Calculated properties

hexagonal BeTaSi (space group P63/mmc) / r2SCAN / magnetization M: 0.00 μB per atom
tetragonal LaTeS (space group P4/nmm) / r2SCAN / mean atomic volume: 27.4 A^3/atom
cubic Ge3P4 (110) (space group P-43m) / r2SCAN / γ_surf: 0.77 J/m^2
hexagonal lithium strontium phosphate (space group P63) / r2SCAN / mean atomic volume: 12.8 A^3/atom
monoclinic Hf3Ca2O8 (space group C2/m) / r2SCAN0 / magnetization M: 0.00 μB per atom
tetragonal SnAl2HgP4 (space group I-4), temperature: 300, grain: 50 / HSE06 / largest eigenvalue of the κ_l tensor at 300 K (HSE06 + BTE): 9.80 W/(m K) / directionally averaged lattice thermal conductivity κ_L of the isotopically pure crystal at 300 K from the HSE06 phonon BTE: 9.78 W/(m K) / 4-phonon scattering normalised by total scattering for heat-transporting modes at 300 K (phonon Boltzmann equation, HSE06 hybrid DFT): 15.7 % / thermal-conductivity-weighted median phonon mean free path at 300 K from HSE06 BTE calculations: 508.7 nm / phonon thermal conductivity along a at 300 K from the BTE with HSE06 force constants: 9.80 W/(m K) / HSE06-BTE κ_l ∥ b at 300 K: 9.80 W/(m K)
trigonal Sc3N2 (space group P-3m1) / r2SCAN+D4 / mean atomic volume: 14.0 A^3/atom
MgSnSb2 (space group I-42d), temperature: 600, bands: hse06, carriers: holes, doping: 19 / strained cells' stresses (r2SCAN+rVV10) / longitudinal modulus used as AMSET input: 66 GPa